{"formula": "Fe₈Mn", "sg": "No. 139", "case": "(110) facet, 11.8 Å film", "xc": "MACE-MPA-0 (machine-learned potential)", "surface energy per unit area [J/m2]": 2.50}
{"formula": "NaRhSe2", "sg": "R-3m", "case": "Cr substituting for Rh, 1 in 7", "xc": "LDA", "remark": "doubtful: it includes the strain energy of another functional's geometry", "substitutional energy [eV]": 0.16}
{"formula": "CsYSnCl6", "sg": "P312", "case": "(11-20) surface, 3.6 Å film", "xc": "r2SCAN", "calculated lowest direct bandgap [eV]": 3.384}
{"formula": "WNb₂TaS₈", "sg": "No. 187", "case": "V_Ta⁰, 48-atom cell", "xc": "MS0", "N(E) within ~0.4 eV of E_F [states/eV per atom]": 0.486}
{"formula": "Co₁₁Ir", "sg": "No. 187", "xc": "MACE-MPA-0 (machine-learned potential)", "K_0 [GPa]": 209}
{"formula": "Zn₄Cu₅Ag", "sg": "No. 123", "case": "(110) facet, 4.2 Å film", "xc": "r2SCAN", "calculated energy gap [eV]": 0.00}
{"formula": "Al₄ZnNi", "sg": "No. 141", "case": "(110) facet, 8.2 Å film", "xc": "LDA", "calculated energy gap [eV]": 0.00}
{"formula": "Zn2Ge2P3As", "sg": "C2", "xc": "HSE06", "reciprocal of the direction-averaged inverse hole effective mass [m_e]": 0.230}